DFT results

alpha-Si3N4, tantalum at the silicon position, Wyckoff position 6c, coordinated by 4 N at an average distance of 1.74 Å by r²SCAN (remark: the spin is unsure) => m_loc(Ta), q = -1, PAW-sphere projection 1.17 μ_B, m_loc(Ta), q = -4, PAW-sphere projection 0.49 μ_B
AlSb in F-43m, interstitial Ta by r²SCAN+rVV10 (remark: the spin is unsure; a lower state may be missing) => m_loc(Ta), q = 0, PAW-sphere projection 0.50 μ_B
hexagonal La2O3 in P-3m1, Ta on La's site by r²SCAN (remark: the spin is unsure) => m_loc(Ta), q = -3, PAW-sphere projection 0.24 μ_B